Calculated properties

the reaction SiH4* → SiH3* + H* on Si-terminated tetragonal WSi2(112) / harmonic transition-state theory on optB88-vdW//rev-vdW-DF2 (remark: the same calculation in rev-vdW-DF2 missed its lab check on barriers) / log10(k_f/s⁻¹) at 200 °C 5.5 / log10(k_f/s⁻¹) at 300 °C 6.4 / log10(k_f/s⁻¹) at 400 °C 7.1 / log10 k_b (s⁻¹ per site, unit coverages) at 300 °C -2.3 / log10 of the reaction probability per gas-surface collision at 300 °C -4.9
O interstitial in low-density amorphous InGaZnO4 (5.24 g/cm³), charge 0, as a peroxide ion, with O bonded to Ga at 1.91 Å, Ga at 1.95 Å, and O bonded to In at 2.17 Å / r2SCAN meta-GGA (remark: a learned potential made the glass) / d_O–O 1.493 Å / highest harmonic vibrational frequency of the defect atoms (host fixed) 857 1/cm / mean QTAIM charge of those O atoms -0.71 e
the aqueous cleavage of the Si-Si bond of Si(OH)3-SiH3 (a cluster model of silicon) by OH⁻, no further explicit waters, etchant at 1 mol/L, associative path / r2SCAN-D4/SMD//B3LYP-D4 (remark: this method missed its lab check; with so few waters the separated reactants lie too high, so the etchant seems too reactive) / largest free energy barrier at 25 °C measured from the reactants or any preceding minimum 57.9 kJ mol⁻¹ / log10(k_Eyring/s⁻¹) per bond at 25 °C with 1 mol/L etchant 2.6
2D GeSe (monolayer, SnS prototype), at +4% strain along the zigzag axis with the other axis held, in a form with the cell's two metals shifted opposite ways, on the polar form's lattice / r2SCAN+rVV10 (remark: not checked against measurements) / total energy minus that of the polar form 197.99 meV per 4-atom cell
monoclinic (P21/c) HfO2 with Si on 6.25% of the cation sites, clamped to the polar phase's (111) plane at -2% biaxial strain, in its own lowest orientation, one quasi-random Hf30Si2O64 cell / DFT (PBEsol) (remark: not checked against measurements; the monoclinic phase is strongly distorted) / energy relative to the polar orthorhombic Pca2_1 film -36.4 meV per formula unit
ZnO, Al atom occupying a Zn lattice site next to a Sn atom occupying a Zn lattice site (Al_{Zn}–Sn_{Zn}), net charge +1 e / r2SCAN meta-GGA (remark: such values missed their lab check) / O 1s XPS binding energy shift from the pristine host (initial-state approximation, one atom 1.2 Å away from the defect center) 0.22 eV / O 1s XPS binding energy shift from the pristine host (initial-state approximation, one atom 2.0 Å away from the defect center) 0.88 eV / initial-state O 1s core-level shift (CLS) in binding energy vs. pristine bulk, mean over 2 atoms 2.7 Å from the defect centre 0.82 eV / initial-state O 1s core-level shift (CLS) in binding energy vs. pristine bulk, mean over 2 atoms 3.0 Å from the defect centre 0.68 eV / O 1s XPS binding energy shift from the pristine host (initial-state approximation, one atom 3.8 Å away from the defect center) 0.46 eV / O 1s XPS binding energy shift from the pristine host (initial-state approximation, one atom 4.6 Å away from the defect center) 0.40 eV
a-HfO2 on a-InGaZnO4, mean line of the regular O atoms inside the amorphous HfO2 in a stack / PBEsol on HSE06 geometries (remark: one small model of the interface) / SD of the initial-state O 1s CLS over atomic sites 0.24 eV
rock salt ZnO with Li on 25% of the cation sites and Sc on 25% of the cation sites, stress-free, one quasi-random Zn24Li12Sc12O48 cell / HSE06 on r2SCAN+rVV10 geometries (remark: the same calculation in r2SCAN+rVV10 missed its lab check) / energy relative to the wurtzite-type (B4) structure -58.9 meV per formula unit
CH3CHCHC* → CH3CCHC* + H* on Ni/Si-terminated NiSi(111) / harmonic transition-state theory on RPBE//rev-vdW-DF2 / log10(k_f/s⁻¹) at 200 °C 5.9 / log10(k_f/s⁻¹) at 300 °C 7.2 / log10(k_f/s⁻¹) at 400 °C 8.1 / log10 k_b (s⁻¹ per site, unit coverages) at 300 °C 2.3
Al interstitial in a-InGaZnO4, midgap Fermi level / HSE06 on r2SCAN geometries (remark: not checked against measurements; a learned potential made the glass) / most stable charge state 3 e
Sb adatom on a free-standing 1T-HfSe2 monolayer containing a single top-layer Se vacancy, adsorption geometry, approach from the underside / r2SCAN+rVV10 / net Bader charge of Sb 0.21 e / Hirshfeld magnetic moment of Sb 0.79 Bohr magnetons / total spin magnetic moment 1 Bohr magnetons / nearest-neighbour Sb–Se distance 2.55 Å / nearest-neighbour Sb–Hf distance 3.01 Å
a-SiO2 slab carrying 1.4 free OH per nm² of surface, etch step (*O)SiF3 + HF(g) → *OH + SiF4(g) (HF breaking the last Si-O back bond; once the site has reacted with 2 HF), reacting Si initially has nearest neighbors F at 1.56, 1.57 and 1.58 Å and O at 1.59 Å and loses its bond to the one at 1.59 Å, 1.45 nm² cell / HSE06-D3(BJ)//r2SCAN+rVV10 (remark: one patch of a glass that a learned potential made; one site of one small amorphous model; the surface is metastable, as it has a lower form) / computed HOMO–LUMO gap of the thin slab before the step, including surface states 7.06 eV / energy of the highest occupied state of the initial slab, referenced to vacuum -9.25 eV / slab LUMO energy vs. vacuum before the reaction step -2.19 eV / computed electronic gap of the thin product slab (surface states included, no gas-phase products present) 7.12 eV / E_HOMO of the reacted slab (E_vac = 0, any gas product removed) -8.96 eV / lowest unoccupied orbital energy ε_LUMO of the slab relative to E_vac (post-step, any volatile product removed) -1.84 eV